compound	symmetry	case	theory	remark	result
single Pd adatom at a close-packed step of Ag(100)	-	-	transition-state theory on RPBE with r2SCAN+rVV10's prefactor	the same calculation in r2SCAN+rVV10 missed its lab check on barriers	single-path rate of adatom descent at the step via the hopping mechanism at 25 °C 0.0030 s⁻¹; single-path rate of adatom descent at the step via the hopping mechanism at 100 °C 3.1 s⁻¹; single-path rate of adatom descent at the step via the hopping mechanism at 250 °C 8600 s⁻¹; single-path rate of adatom descent at the step via the hopping mechanism at 400 °C 700000 s⁻¹
bare Si0.5Ge0.5(100), with buckled dimers (p(2×2))	-	surface Si atom (bonded to 2 Si and Ge, and to F of the adsorbate; 0.4 Å below the adsorbate-free surface's top heavy atom) beside reacted ClF3 (split into Cl (on Ge) and 3 × F (on Si)), coverage 0.82 per nm²	PBEsol ΔSCF on r2SCAN+rVV10 geometries	one random arrangement of the alloy; other products may be lower	Si 2p3/2 core ionization energy (relative to the vacuum level of the surface with no adsorbate, calibrated using one experimental peak) 104.84 eV; ΔBE(Si 2p3/2) vs. the substrate peak 0.54 eV
amorphous gallium-zinc oxide (5:1 Ga:Zn)	-	H atom (of a hydroxyl; nearest O at 1.001 and 1.61 Å; its O has Ga at 1.90 Å (which has 4 O), Ga at 2.01 Å (5 O)) at interstitial H (charge -1; as a hydroxyl; nearest metals Ga at 2.3 Å, Ga at 2.4 Å, Ga at 2.6 Å, Zn at 2.7 Å and Ga at 3.1 Å)	r2SCAN	such values missed their lab check, which had only other elements; a learned potential made the glass; metals trap two of the electrons	²H QCC (C_Q) 0.186 MHz; EFG asymmetry parameter η 0.10
Ga$_{2}$O$_{3}$ in the amorphous state	-	Ga atom (bonded to 4 O; 3.71 Å from the defect) at an O vacancy (charge +2; the missing O was bonded to 3 Ga; nearest metals Ga at 2.4 Å, Ga at 2.5 Å, Ga at 2.7 Å, Ga at 3.1 Å and Ga at 3.7 Å)	r2SCAN	not checked against measurements; a learned potential made the glass; includes a lasting rearrangement of the glass; without the cell's charged background, about 0.2 eV higher per unit of positive charge; with the core hole its sign may differ	Ga 1s binding energy shift in the initial-state approximation, relative to the Ga mean in the pristine film 0.18 eV; initial-state ΔBE(Ga 1s) vs. the same atom without the defect 0.11 eV
amorphous indium-zinc oxide (5:1 In:Zn)	-	In atom (bonded to 5 O at 2.05 to 2.30 Å), defect-free quenched configuration #3	HSE06 on r2SCAN geometries	such values missed their lab check, which had only other elements; a learned potential made the glass	indium-115 quadrupolar coupling C_Q -208 MHz
clean Ru(0001)	-	band of the C-H stretch of CH3 bonded to N (the 2nd highest in wavenumber of 4 such; 4 modes per cell) at the reacting site after the step Ti(NMe2)4 → Ti(NMe2)3* + NMe2*, simulation cell of 1.0 nm²	r2SCAN+rVV10	such values missed their lab check in r2SCAN+rVV10; the product may have lower forms	harmonic vibrational frequency (intensity-weighted average) 2962 cm^-1; 0→1 transition wavenumber (Morse oscillator estimate) 2815 cm^-1; vibrational wavenumber in the harmonic approximation with hydrogen exchanged for deuterium 2177 cm^-1
reaction Rh(Me-amd)(CO)2* → Rh(CO)2* + Me-amd* on Rh(111) precovered with 23.5 B per nm²	-	1.57 nm² cell, Me-amd: N,N'-dimethylacetamidinate	RPBE//rev-vdW-DF2	the layer has a lower arrangement that the search missed; the surface itself rearranges; the search may have missed a lower arrangement of the layer; DFT didn't follow the whole path; the top lies below the separated reactants or products	transition-state energy relative to the gas-phase reactant 0.01 eV
GaN in the zinc blende structure with As on 4.17% of anion sites	-	σ = 0, Ga$_{48}$N$_{46}$As$_{2}$ supercell	r2SCAN	the same calculation in HSE06 missed its lab check	calculated energy band gap (counting any defect levels) 1.69 eV
Ti2N	P42/mnm	interstitial B, most stable site, B next to 6 Ti and 2 N	r2SCAN	rough, from a coarse k-mesh	relaxation volume 5.3 Å^3
bixbyite indium sesquioxide	#206	complex formed by an O self-interstitial and W incorporated on the In sublattice, most favourable atomic arrangement for each defect charge	r2SCAN	not checked against measurements	charge-state +1 relaxation volume, Fermi level pinned to the valence band edge 1.6 Å^3; relaxation volume for q = +1, E$_{F}$ at the CBM 7.0 Å^3; biaxial strain coefficient of the defect formation energy ((001) plane, tensile positive), lowest value over all orientations, charge state +1, Fermi energy at the valence-band edge -41 meV/%; max. slope of formation energy vs. (001) biaxial tensile strain across orientational variants of the defect, q = +1, E$_{F}$ = VBM -4 meV/%; strain derivative of the defect formation energy for uniaxial stress along [110] (tensile strain positive), charge state +1, E$_{F}$ at the VBM, minimum over defect orientations -38 meV/%; strain coefficient of the formation energy (tension positive) for uniaxial loading along [110] with free lateral relaxation, most positive over orientations, charge +1, Fermi level at E$_{V}$ 36 meV/%
the reaction RuCl2(CO)3* → RuCl(CO)3* + Cl* on Al/Ru-terminated RuAl(110)	-	-	optB88-vdW//rev-vdW-DF2	the same calculation in rev-vdW-DF2 missed its lab check; the barrier may be too low, as DFT didn't follow the whole path; it probably has a faster way to split	E$_{a}$ from the adsorbed reactant 0.14 eV; transition-state energy relative to the gas-phase reactant -4.52 eV
non-crystalline In–Ga–Zn oxide with [In]:[Ga]:[Zn] = 10:1:1	-	O atom (bonded to 4 In; 3.35 Å from the defect) at an O vacancy (charge +2; the missing O was bonded to 4 In; nearest metals In at 2.1 Å, In at 2.2 Å, In at 2.5 Å, In at 2.7 Å and In at 3.0 Å)	LAK on r2SCAN geometries	such values missed their lab check; a learned potential made the glass; includes a lasting rearrangement of the glass	¹⁷O NMR quadrupolar coupling parameter C_Q 1.95 MHz
polar orthorhombic (Pca21) ZrO$_{2}$ with Nd on 6.25% of the cation sites and compensating vacancies on 1.56% of the O sites	-	polar-phase (111) in-plane lattice, ε$_{∥}$ = 0%, this phase in its lowest-energy epitaxial orientation, single quasirandom Zr$_{30}$Nd$_{2}$O$_{63}$ supercell	HSE06 on r2SCAN+rVV10 geometries	not checked against measurements; 4f levels left out	calculated energy band gap (counting any defect levels) 4.82 eV
Cl-doped InAs (F-43m, 5.6×10²⁰ cm⁻³, 3.12% of As sites substituted)	-	periodic array of neutral dopants, at the undoped r2SCAN+rVV10 lattice, site symmetry mm2, no spin-orbit coupling	LAK on r2SCAN geometries	not checked against measurements; the host is distorted throughout the cell	electron–dopant scattering potential (rms matrix element × cell volume) for states 0.90 Å⁻¹ apart and 1.27 eV from the band edge 94 eV Å³
bare Ta(110)	-	ordered monolayer of the thiol C11H24OS (R-SH → RS* + ½ H2, R = 11-hydroxyundecyl), 3.72 molecules per nm², 2 per cell	rev-vdW-DF2	-	number of gauche defects in the tails 0 per cell; mean molecule–substrate bond count 4 per molecule; average S(molecule)–Ta(surface) bond distance 2.58 angstrom
amorphous In-Ga-Zn oxide (In:Ga:Zn = 5:1:6)	-	Zn atom (bonded to 4 O; 3.75 Å from the defect) at an O vacancy holding two H (charge +2; as one H on metal and a hydroxyl; the missing O was bonded to 2 In and 1 Ga; nearest metals Ga at 1.8 Å, In at 2.3 Å, In at 2.4 Å, Zn at 3.4 Å and Zn at 3.7 Å)	r2SCAN	such values missed their lab check; a learned potential made the glass	⁶⁷Zn quadrupole coupling constant (C_Q) 20.1 MHz; EFG asymmetry parameter η 0.85
amorphous gallium-zinc oxide (1:2 Ga:Zn)	-	Ga atom (bonded to 4 O; 3.05 Å from the defect) at an O vacancy with one H 3.9 Å away (charge -1; as H on metal; the missing O was bonded to 1 Ga and 3 Zn; the metals nearest to the vacant site are Zn at 1.5 Å, Zn at 1.6 Å, Zn at 1.8 Å, Zn at 2.0 Å and Zn at 3.3 Å)	r2SCAN	not checked against measurements; a learned potential made the glass; metals trap two of the electrons, and in HSE06 such forms are almost never as stable as charge +1; without the cell's charged background, about 0.2 eV higher per unit of positive charge; with the core hole its sign may differ	Ga 1s binding energy shift in the initial-state approximation, relative to the Ga mean in the pristine film 0.23 eV; initial-state ΔBE(Ga 1s) vs. the same atom without the defect -0.17 eV
non-crystalline In–Ga–Zn oxide with [In]:[Ga]:[Zn] = 2:1:2	-	In atom (bonded to 5 O; 2.83 Å from the defect) at interstitial H (charge +1; as a hydroxyl; nearest metals Zn at 2.5 Å, Zn at 2.6 Å, In at 2.8 Å, In at 2.8 Å and In at 3.2 Å)	HSE06 on r2SCAN geometries	such values missed their lab check, which had only other elements; a learned potential made the glass; includes a lasting rearrangement of the glass	indium-115 quadrupolar coupling C_Q -227 MHz
N on O's site in amorphous Ga-Zn oxide (Ga:Zn = 2:1)	-	at an O site originally bonded to Ga at 1.94 Å, Zn at 1.97 Å, Zn at 1.98 Å, Ga at 2.13 Å	r2SCAN	a learned potential made the glass; not checked against measurements, and a related check on crystals missed; the RPA puts such levels lower in energy; one site in one model; includes a lasting rearrangement of the glass	charge-state transition level (-/+) under the CBM 1.41 eV
gas-phase dissociation Te(NHMe)(NEtMe) → Te(NHMe) + NEtMe	-	-	B2GP-PLYP-D3(BJ)//ωB97X-D3(BJ)	not checked against measurements	D_0 1.79 eV
the second intermediate in the aqueous cleavage of the Si-O bond of Si(OH)3-OH by H3PO4	-	1 further explicit water, etchant at 1 mol/L, associative path; at this point: adduct	ωB97M-V/SMD//B3LYP-D4	-	WBI(Si–O_leaving) 0.27; q$_{IAO}$(central Si) 1.90 e; charge of the departing O atom in the intrinsic atomic orbital basis -0.69 e
amorphous In-Ga-Zn oxide (In:Ga:Zn = 5:1:3)	-	Ga atom (bonded to 4 O at 1.86 to 1.89 Å), defect-free, quenched sample 6	HSE06 on r2SCAN geometries	such values missed their lab check; a learned potential made the glass	⁷¹Ga quadrupole coupling constant (C_Q) -9.2 MHz
reaction SiH$_{4}$* + F* → SiH$_{3}$* + HF* on Si-terminated TaSi$_{2}$(10$\bar{1}$2) precovered with 15.7 F per nm²	-	A = 1.53 nm²	RPBE//rev-vdW-DF2	not checked against measurements; the surface itself rearranges; the layer rearranges into a lower form than its reference; an adsorbed state may be short-lived; it may split as it lands; the layer rearranges into a higher form than its reference, and a lower one may exist; the layer has a lower arrangement that the search missed; the search may have missed a lower arrangement of the layer; may include a further rebuilding of the surface	Δ$_{r}$E for separately adsorbed species 1.55 eV
InCl$_{3}$ + SiH$_{2}$I$_{2}$ → InCl$_{2}$I + SiH$_{2}$ClI (gas-phase ligand exchange)	-	-	PW6B95-D3(BJ)//ωB97X-D3(BJ)	not checked against measurements	ΔH$_{r}$(T = 298 K) -44.5 kJ mol⁻¹